[DFT (PBEsol)] MoCrC [P3m1]: length of lattice vector a = 2.925 Å, lattice parameter c = 4.423 Å, density = 8.105 g/cc, mean nearest-neighbour distance = 1.999 Å, minimum interatomic distance = 1.950 Å